When Li2PdSn(111) surface (No. 216) is calculated with r2SCAN meta-GGA (remark: on the first side of (111), S next to Li, H to Pd), the Ea(H2S* dissociation, r2SCAN) is 0.08 eV.
We ran r2SCAN meta-GGA on NdNiAl4(010) surface (No. 63) (remark: on (010), next to Nd) and found that its Ea(H2S* dissociation, r2SCAN) is 0.20 eV and its r2SCAN transition-state energy for H2S dissociation is -0.601 eV.
We ran r2SCAN meta-GGA on Pd7In(111) surface (No. 225) (remark: on the Pd side of (111), next to Pd) and found that its Ea(H2S* dissociation, r2SCAN) is 0.08 eV, its r2SCAN transition-state energy for H2S dissociation is -0.722 eV and its DFT-r2SCAN energy of side-by-side H2S dissociation products is -1.69 eV.
When the (301) surface of Pd8Ge (I4/mmm) is calculated with r2SCAN meta-GGA (remark: on (301), next to Pd), the Ea(H2S* dissociation, r2SCAN) is 0.12 eV, the DFT-r2SCAN energy of side-by-side H2S dissociation products is -1.85 eV and the r2SCAN transition-state energy for H2S dissociation is -0.707 eV.
When D019 Ni3In(0001) surface is calculated with r2SCAN meta-GGA (remark: on (0001), nearest to Ni), the Ea(H2S* dissociation, r2SCAN) is 0.12 eV and the r2SCAN transition-state energy for H2S dissociation is -0.732 eV.
We ran r2SCAN meta-GGA on TbNiB4(111) surface (No. 139) (remark: on (111), S next to Tb, H to Ni and Tb) and found that its Ea(H2S* dissociation, r2SCAN) is 0.05 eV, its DFT-r2SCAN energy of side-by-side H2S dissociation products is -1.15 eV and its r2SCAN transition-state energy for H2S dissociation is -0.692 eV.
We ran r2SCAN meta-GGA on Pd4CuGaP(112) surface (No. 123) (remark: on (112), next to Pd) and found that its Ea(H2S* dissociation, r2SCAN) is 0.31 eV, its r2SCAN transition-state energy for H2S dissociation is -0.29 eV and its DFT-r2SCAN energy of side-by-side H2S dissociation products is -0.72 eV.
We ran r2SCAN meta-GGA on Mn3Pd5(221) surface (No. 65) (remark: on (221), S next to Mn, H to Pd) and found that its Ea(H2S* dissociation, r2SCAN) is 0.09 eV and its r2SCAN transition-state energy for H2S dissociation is -0.371 eV.